DFT results

* breithauptite (NiSb) (#194), Ge-for-Sb substitution (Ge_Sb), 1/16 substitution: r2SCAN+SOC (remark: doubtful: it includes the strain energy of another functional's geometry) substitution energy 0.22 eV
* ordered ZnSe0.25S0.75 (#215), Mg-for-Zn substitution (Mg_Zn), 1/16 substitution: MACE-MPA-0 (machine-learned potential) substitution energy -1.08 eV
* fluorite-type PtAl2, Ge-for-Al substitution (Ge_Al), 1/16 substitution: DFT (PBE) (remark: doubtful: it includes the strain energy of another functional's geometry) substitution energy 0.73 eV
* wurtzite LiBr, Ag-for-Li substitution (Ag_Li), 1/18 substitution: r2SCAN meta-GGA substitution energy 2.70 eV
* delafossite AgInO2 (#166), Cl-for-O substitution (Cl_O), 1/14 substitution: PBE+D3(BJ) (remark: doubtful: it includes the strain energy of another functional's geometry) substitution energy 1.55 eV
* rock-salt PbSe, Bi-for-Pb substitution (Bi_Pb), 1/16 substitution: DFT (PBEsol) (remark: doubtful: it includes the strain energy of another functional's geometry) substitution energy 0.73 eV
* ordered GaP0.25As0.5Sb0.25 (#160), Te-for-Sb substitution (Te_Sb), 1/4 substitution: DFT (PBEsol) (remark: doubtful) substitution energy 0.05 eV
* GaAlO3 (#161), Hg-for-Ga substitution (Hg_Ga), 1/8 substitution: MACE-MPA-0 (machine-learned potential) substitution energy 5.80 eV
* CoNiSi2 (#47), Pt-for-Co substitution (Pt_Co), -3.6% (100) epitaxial strain, dopant fraction 1/8: DFT (PBEsol) substitution energy 1.03 eV
* SrCd2As2 (#164), La-for-Sr substitution (La_Sr), 1 in every 6, with +1.2% equibiaxial strain parallel to (0001) in the ordered crystal's frame: MACE-MPA-0 (machine-learned potential) substitution energy -0.19 eV
* ordered In0.4Al0.6As (#8), Sn-for-As substitution (Sn_As) (site 2 of 3), 1/15 substitution: PET-MAD-S 1.6 (machine-learned potential) substitution energy 2.09 eV
* MoAl5 (#167), Nb-for-Mo substitution (Nb_Mo), 1/8 substitution: DFT (PBE) substitution energy -0.19 eV